When a self-supporting film (orientation (111), thickness 0.76 nm) of CoSi (P2₁3) (12 atomic layers, inequivalent faces, top face Co-terminated and cut 0.71 Å above the next Si layer, with an ordered F overlayer of 3 atoms/nm² on the top face) is calculated with DFT (r2SCAN) (remark: magnetic here, unlike the bulk, perhaps spuriously), the height of F above the film's highest atom is 1.37 Å and the shortest distance from adsorbed F to Si is 1.64 Å. When CH₃OH* → CH₃O* + H* on Mo(110) precovered with 3.6 PF₃/nm² (cell cross-section 1.12 nm^2) is calculated with harmonic transition-state theory on RPBE//rev-vdW-DF2, the log10 of the forward rate constant in s⁻¹ (200 °C) is 10.6, the log10 of the forward rate constant in s⁻¹ (300 °C) is 11.1, the log10 of the forward rate constant in s⁻¹ (400 °C) is 11.4 and the log10 of the backward rate constant in s⁻¹ (300 °C, per site at unit coverages) is -0.3. When a hafnium–beryllium defect pair (Hf_Al–Be_Al) in AlN (charge -1, spin 1/2, about C1 symmetry, nucleus: Al with 4 N at 1.87 to 1.90 Å, 5.36 Å from the atom with the most spin) is calculated with r2SCAN on HSE06 geometries, the quadrupole coupling eQVzz/h of ²⁷Al is 2.38 MHz and the net spin on the atom (in its Voronoi cell) is 0.007 electrons. When O on C's site in C (Fd-3m) (net spin 0 μB at charge +2 and 1 μB at charge +1) is calculated with HISS (remark: this method missed its lab check), the transition level above valence band (+2/+1) is 0.47 eV and the transition level below conduction band (+2/+1) is 5.55 eV. When BCl(NH₂)₂ + NH₃ → B(NH₂)₃ + HCl (gas-phase protonolysis) is calculated with r2SCAN-D4//ωB97X-D3(BJ), the reaction enthalpy at 298 K is 18.9 kJ/mol. When the reaction ZrH2* + F* + SiH4(g) → ZrH3* + SiH3F(g) at a top Zr atom (originally bonded to 6 F; already out on the surface, 6.4 Å from its lattice site) on fluorinated monoclinic ZrO₂(-111) surface at a F coverage of 18.0 nm⁻² (restructured surface, 1.33 nm² supercell) is calculated with rev-vdW-DF2//r2SCAN+rVV10 (remark: not checked against measurements; includes a rearrangement of the surface; the surface has many rebuilt forms, and lower ones may exist; the surface is metastable, as it has a lower form), the reaction energy of the ligand's uptake is 0.52 eV. When 4H-SiC (P63mc) at a substitutional V doping level of 7.6×10²⁰/cm³ (1.56% of Si lattice sites) (periodic supercell, dopant charge state q = 0, k site next to 4 C, undoped r2SCAN cell parameters, site point group Cs, SOC not included) is calculated with TASK on r2SCAN geometries (remark: not checked against measurements; another form is close in energy, and other methods may prefer it), the share of the conduction band edge on V is 15 % and the spin splitting of the conduction band edge (minority minus majority) is -0.059 eV. When gaseous SeHMe (name: hydrido(methyl)selenium) is calculated with binary-encounter-Bethe (BEB) theory on G0W0 levels//ωB97X-D3(BJ) (remark: not checked against measurements), the total electron-impact ionization cross section at 70 eV is 8.19 Å², the total electron-impact ionization cross section at 100 eV is 7.66 Å², the total electron-impact ionization cross section at 200 eV is 5.74 Å², the total electron-impact ionization cross section at 500 eV is 3.22 Å² and the total electron-impact ionization cross section at 1000 eV is 1.91 Å². We ran binary-encounter-Bethe (BEB) theory on G0W0 levels//ωB97X-D3(BJ) on gaseous CFBr3 (name: tribromofluoromethane) (remark: not checked against measurements) and found that its total electron-impact ionization cross section at 100 eV is 14.2 Å², its total electron-impact ionization cross section at 200 eV is 11.1 Å², its total electron-impact ionization cross section at 500 eV is 6.41 Å² and its total electron-impact ionization cross section at 1000 eV is 3.87 Å². When SiHCl₂ adsorbate on Ni/Si-terminated NiSi(111) with a preadsorbed dmap density of 1.9 nm⁻² (1.54 nm² cell, dmap: 1-dimethylamino-2-propoxide) is calculated with rev-vdW-DF2 (remark: this method missed its lab check on clean surfaces; the layer has a lower arrangement that the search missed; the clean surface's cell may differ in width), the change in adsorption energy from the clean surface (positive if weaker) is -0.14 eV. We ran HISS on a sulfur–fluorine defect pair (S_O–F_O) in quartz (SiO₂) (P3₂21) (μ_tot(q = 0) = 1 μB, μ_tot(q = -1) = 0 μB, q = -1 in a metastable atomic configuration) (remark: one charge is never the lowest (negative U); one vibration describes it poorly; such barriers missed their lab check, and real ones can be far lower) and found that its classical capture barrier from the configuration-coordinate curves (electron capture at charge 0) is 0.20 eV, its Marcus capture barrier (electron capture at charge 0) is 0.00 eV and its Marcus capture barrier (hole capture at charge -1) is 1.96 eV. When the reaction Ge-O + HBr → Ge-Br + H-O of one molecule with one Ge-O bond in non-crystalline GeO₂ (single 1.75 Å bond picked for low TS energy, attacked Ge 4-fold coordinated by O, leaving O 2-fold coordinated by Ge, bond angle at that O 127°) is calculated with PBE0-D3(BJ) on r2SCAN+rVV10 geometries (remark: barely checked against measurements; a learned potential made the glass; probably about 0.2 eV too low, to judge by coupled cluster on molecules; the highest of 2 saddles), the transition-state energy (relative to the free gas and the empty glass) is 0.01 eV and the activation barrier (from the molecule's lowest state beside the bond) is 0.52 eV.